CaHf3N4 (space group P6_3/mmc); Meep, on r2SCAN; wire-grid extinction ratio at 248 nm: 20.1 dB; wire-grid transmittance at 248 nm: 53 %
delafossite silver iron oxide (space group R-3m); Meep, on r2SCAN+U with the gap of HSE06; wire-grid extinction ratio at 248 nm: 45.8 dB; wire-grid transmittance at 248 nm: 38 %
Sr3InIrO6 (space group R-3c), gap: G0W0, wavelength: 248, period: 100, width: 30, height: 150; Meep, on r2SCAN with the gap of G0W0@r2SCAN; wire-grid extinction ratio at 248 nm: 7.1 dB; wire-grid transmittance at 248 nm: 75 %
BaRhPb (space group C2/m); Meep, on r2SCAN+rVV10; wire-grid extinction ratio at 248 nm: 21.2 dB; wire-grid transmittance at 248 nm: 43 %
La4ZrN5 (space group I4), gap: HSE06, wavelength: 248, period: 100, width: 30, height: 150; an index that was given by hand (remark: with an index that was given by hand); wire-grid extinction ratio at 248 nm: 27.4 dB; wire-grid transmittance at 248 nm: 44 %; film's refractive index n at 248 nm: 2.08; film's extinction coefficient k at 248 nm: 1.68
Sc3IrSi3 (space group Pnma); Meep, on r2SCAN; wire-grid extinction ratio at 248 nm: 34.2 dB; wire-grid transmittance at 248 nm: 44 %
PaCu4Al2 (space group I4/mmm); Meep, on r2SCAN; wire-grid extinction ratio at 248 nm: 28.2 dB; wire-grid transmittance at 248 nm: 52 %
Ruddlesden-Popper Ba2RuO4; Meep, on r2SCAN; wire-grid extinction ratio at 248 nm: 11.2 dB; wire-grid transmittance at 248 nm: 67 %